Simulation summary

PBEsol predicts that a (100)-cut slab of manganese aluminum germanide (film thickness ~8 Å) has a work function φ of 4.64 eV.
revPBE+D3(BJ) predicts that a neutral Sb antisite on the Ga site (site 1 of 2) in Ga$_{3}$InSb$_{4}$ (space group No. 115) (32-atom supercell, elemental reference states) (remark: doubtful: it includes the strain energy of another functional's geometry) has a defect formation enthalpy ΔH$_{f}$ of 1.68 eV.
PBE gives the (11-20) surface of CrNbC2 (space group P-6m2) (4.4 Å film) (remark: doubtful) a mean nearest-neighbor separation of 1.974 Å, a film thickness measured between the outermost atomic centers of 2.913 Å and a smallest interatomic separation of 1.883 Å.
SevenNet-0 (machine-learned potential) predicts that N$_{5}$Ti$_{2}$Zr$_{3}$ (space group No. 12) has a lowest zone-center optical phonon frequency (negative if imaginary) of 149.0 cm^-1.